## CuEuP (P63/mmc)
DFT (r2SCAN) results
magnetic moment per atom: 2.3 μB per atom

## HF + O=C(O)C(F)(F)Cl (240 °C, 15000 Pa)
B3LYP-D3(BJ) saddle energies with OrbMol vibrations in Eyring rates results
remark: the pressure is the additive's, beside 1,000 Pa of HF
helper-mediated fraction of the overall rate on nitride: 0.98
base-10 logarithm of the selectivity for nitride: 4.69

## Cu6Ga4S9 (P1)
DFT (r2SCAN) results
calculated E_g (direct): 0.99 eV

## Cu9K2S6 (Cm)
DFT (r2SCAN) results
ρ: 4.71 g/cm³
formation energy ΔE_cp relative to the most competing phases: 45 meV atom⁻¹
cohesive energy: 3.66 eV atom⁻¹
N(E_F): 0.20 per eV per atom

## AuNa2 (I4/mcm)
DFT (PBE) results
magnetic moment per atom: 0.0 μB per atom

## GaSb containing 10^19.65 Be atoms/cm³, grown at 600 °C and anion richness 0.54 (0 = anion-poor, 1 = anion-rich)
VASP (PBEsol) results
log10 of the p-type carrier density in 1/cm³: 19.68
acceptor level measured from the valence-band edge: 0.0100 eV
log10 of the compensating charge density in e/cm³: 14.3
log₁₀ solid solubility (cm⁻³): 20.32
supersaturation of the dopant: -0.314 eV

## BaNa2Te2 (P-3m1)
r²SCAN+rVV10 results
ρ: 4.03 g/cm³
formation energy ΔE_cp relative to the most competing phases: 6 meV atom⁻¹
cohesive energy: 3.40 eV atom⁻¹

## 3C-BN voltage-blocking layer 10 µm thick with a dopant concentration of 2·10¹⁵ cm⁻³
Golden-rule ionisation rates on PBE orbitals with energies corrected to HSE06 results
hole ionization threshold: 7.93 eV

## niobium-doped MoTe2 with a dopant concentration of 10^20.35 cm⁻³, annealed at 675 °C after growth at 800 °C, an anion share of 0.6 and a hydrogen partial pressure of 10^−4 bar
HSE06 with charged-cell correction results
acceptor level measured from the valence-band edge: 0.108 eV

## BePt (Cmcm)
DFT (PBE) results
V/N: 12 Å3/atom

## beta-strontium dibromide
DFT (r2SCAN) results
magnetic moment per atom: 0.0 μB per atom

## silicon(IV) sulfide (SiS2) (Pmna)
DFT (r2SCAN) results
r2SCAN high-frequency relative permittivity: 4.06